Fe2In (P-3m1); r²SCAN; electronic DOS in a window of about ±0.4 eV centered on the Fermi energy 0.384 states/eV per atom; spin polarization near E$_{F}$ -15.27 %; maximum local spin moment 2.755 μB; μ$_{orb}$ of the most magnetic element 0.054 μB
rhombohedral GaNb$_{3}$PtTa$_{3}$ (R3, no. 146), 1/1 SL; PBEsol; atomic volume 17 Å³ per atom
tetragonal CoFeRu$_{4}$Sc$_{6}$ (P4/mmm, no. 123), 1/1 SL; HSE06; net magnetic moment μ 0.2 Bohr magnetons per atom
tetragonal scheelite BiVO4 (I41/a); HSE06; calculated band gap E$_{g}$ 3.4 eV
monoclinic CeN$_{4}$Sr$_{2}$Zr (P2/c, no. 13), 2/2 SL; r²SCAN; E$_{form}$ -1.5 eV/atom
orthorhombic AlScTe$_{3}$ (Pmm2, no. 25), 2/2 SL; MS1; hole effective mass m$_{h}$* harmonically averaged over directions 0.827 m0
trigonal BiO$_{3}$Y (P3m1, no. 156), 1/1 SL; PBEsol; E$_{form}$ -2.4 eV/atom
K6 O1 S1 Se1 (P-3m1), 2/2 superlattice; r²SCAN; absorption edge at α = 10 μm⁻¹ 3.347 eV; reflectance (589 nm) 11.36 %; real refractive index (589 nm) 2.017; extinction coefficient k at 589 nm 0.001; real refractive index (193 nm) 1.552; extinction coefficient k at 193 nm 1.575
monoclinic P$_{5}$Sb (Cm, no. 8); PBEsol; electronic DOS in a window of about ±0.4 eV centered on the Fermi energy 0.168 states/eV per atom
NbPt3 (I4/mmm); PET-MAD-S 1.6 (machine-learned potential); Hill shear modulus 108.7 GPa; Hill-averaged Young's modulus 278.1 GPa; C11 312.4 GPa; C12 163.6 GPa; C13 146.2 GPa; C33 351.9 GPa
tetragonal PbPdPtYb (P4/mmm, no. 123), 1/1 SL; r²SCAN; reflectance (589 nm) 63.96 %; real refractive index (589 nm) 2.409; extinction coefficient k at 589 nm 3.888; real refractive index (193 nm) 1.233; extinction coefficient k at 193 nm 1.781
tetragonal GeHgSb$_{2}$ (I$\bar{4}$2d, no. 122); SevenNet-l3i5 (machine-learned potential); atomic volume 33 Å³ per atom